Task: estimate the r2SCAN meta-GGA result for an In atom (neighbours O at 2.01, 2.05, 2.09 and 2.10 Å; nearest metal In at 3.22 Å; 2.15 Å from the defect) at an O vacancy (charge +2; the missing O was bonded to 2 In and 1 Ga; nearest metals In at 2.1 Å, In at 2.3 Å, Ga at 2.7 Å, Ga at 3.3 Å and Ga at 3.9 Å) in amorphous InGaZnO4 of low density (4.75 g/cm³) (remark: not checked against measurements; a learned potential made the glass; without the cell's charged background, about 0.2 eV higher per unit of positive charge; with the core hole its sign may differ).
Answer: initial-state In 1s binding-energy shift (relative to its element's mean in the defect-free film) 0.29 eV and initial-state In 1s binding-energy shift (relative to the same atom without the defect) 0.57 eV